Simulation summary

## Hf(HI)NI3/HfN(100) with mixed Hf/N termination
RPBE//rev-vdW-DF2 results
remark: the same calculation in rev-vdW-DF2 missed its lab check
formation energy (against Hf(s), HI(g), NH3(g) and H2(g)): -6.60 eV

## atomic N adsorbed on Rh(111) precovered with 1.9 acac per nm², 1.57 nm² cell, acac: acetylacetonate
RPBE//rev-vdW-DF2 results
remark: the same calculation in rev-vdW-DF2 missed its lab check on clean surfaces
formation energy (against NH3(g) and H2(g)): 0.82 eV

## near-interface N_O in an a-HfO2/a-In3GaZn2O8 stack, 6.4 Å into the amorphous In3GaZn2O8 from interface 1, at a site bonded to 1 Ga + 2 In + 1 Zn, Fermi level at the VBM of amorphous In3GaZn2O8, against N2 molecules and O2 molecules
r2SCAN meta-GGA results
remark: one site in one model; includes a wider rearrangement of the stack; not checked against measurements
formation energy (charge +3): 2.72 eV
formation energy (charge +2): 3.06 eV
formation energy (charge +1): 4.49 eV

## an In vacancy near the interface of Al2O3 on In-terminated InP(001), 9.4 Å into the InP from interface 2, the lower cation-terminated (001) face of InP against Al2O3, at a site bonded to 4 P, Fermi level at the VBM of InP, against tetragonal In
HSE06 hybrid DFT results
remark: one site in one model; a hybrid's energy for a metal is a doubtful reference; not checked against measurements
formation energy (charge -2): 5.96 eV
formation energy (charge -3): 6.97 eV

## interstitial H near the interface of SiO2 on Si(111), 0.8 Å into the Si from interface 1, bonded to 2 Si at charge +1, bonded to 1 Si at charge -1, Fermi level at the VBM of Si, against H2 molecules
HISS results
remark: one site in one model; not checked against measurements
formation energy (charge +1): 0.39 eV
formation energy (charge 0): 1.67 eV

## Zr(CH3O)(MeCp)2 adsorbed on Si-terminated ZrSi2(021) (axes c < a < b)
optB88-vdW//rev-vdW-DF2 results
remark: the same calculation in rev-vdW-DF2 missed its lab check
formation energy (against Zr(s), CH4(g), H2O(g) and H2(g)): 8.66 eV

## interstitial Cl in amorphous InGaZnO4 of low density (4.75 g/cm³), at a site where it rests at charge -1 as a chloride ion, with Cl bonded to In at 2.60 Å, Zn at 2.71 Å, Fermi level at the conduction band minimum, against ½Cl2
DD-PBE0 results
remark: a learned potential made the glass; not checked against measurements; one site in one model
formation energy (charge -1): -2.16 eV

## a Ge vacancy near the interface of SiO2 on Si0.5Ge0.5(001) strained to Si, 4.9 Å into the Si0.5Ge0.5 from interface 1, at a site bonded to 2 Ge + 2 Si, Fermi level at the VBM of Si0.5Ge0.5, against Ge
HISS results
remark: one site in one model; not checked against measurements
formation energy (charge +1): 4.17 eV
formation energy (charge 0): 4.10 eV
formation energy (charge -1): 4.34 eV

## C2H5(ads) on CO-precovered Ru(0001) with a CO areal density of 9.8 × 10^14 cm⁻², slab cell with a surface area of 1.02 nm²
rev-vdW-DF2 results
remark: this method missed its lab check on clean surfaces
formation energy (against CH4(g) and H2(g)): 0.95 eV
change in adsorption energy from the clean surface (positive if weaker): 0.21 eV

## O interstitial in 2:1:2 (In:Ga:Zn) amorphous In-Ga-Zn oxide, site that relaxes to a peroxide ion in charge state 0, with one O bonded to Ga at 2.12 Å and In at 2.23 Å and the second O to Ga at 1.94 Å and Zn at 1.97 Å, EF = E_CBM, μ referenced to ½O2
HSE06 (relaxed in HSE06) results
remark: a learned potential made the glass; not checked against measurements, and a related check on crystals missed; one site in one model; the glass itself moved as HSE06 relaxed it
formation energy (charge -2): -0.92 eV

## Ir(C2H4)2Cp adsorbed on Ir(211) precovered with 7.7 CO per nm², slab cell with a surface area of 1.82 nm²
RPBE//rev-vdW-DF2 results
remark: the same calculation in rev-vdW-DF2 missed its lab check on clean surfaces
formation energy (against Ir(C2H4)2Cp(g)): 1.96 eV

## H interstitial near the amorphous Al2O3/amorphous Si3N4 interface, depth of 2.4 Å in amorphous Si3N4 from interface 2, 1 N neighbor(s) in charge state +1, 1 Si neighbor(s) in charge state -1, EF = E_VBM of a-Si3N4, referenced to molecular H2
r2SCAN meta-GGA results
remark: one site in one model; its depth differs with its charge; not checked against measurements
formation energy (charge +1): -2.41 eV